DFT results

According to GGA-PBE, a WTaSi4(010) slab (Cmmm) (11.9 Å film) has an electronic DOS in a window of about ±0.2 eV centered on the Fermi energy of 0.428 states/eV per atom.

At the GGA-PBEsol level, the neutral selenium vacancy in TiSrO2Se (P4mm) (30-atom cell) (remark: doubtful) shows a net μ_spin per cell of 0.369 μ_B and a maximum atom-resolved spin moment of 0.283 μ_B.

At the GGA-PBE level, a Zn3Ge(100) slab (I4/mmm) (4.0 Å film) (remark: doubtful) shows an electronic DOS in a window of about ±0.2 eV centered on the Fermi energy of 0.522 states/eV per atom.

According to LDA, a neutral sulfur antisite on the carbon site in Al2CS (R3m) (28-atom cell) has a net μ_spin per cell of 0.000 μ_B and a maximum atom-resolved spin moment of 0.000 μ_B.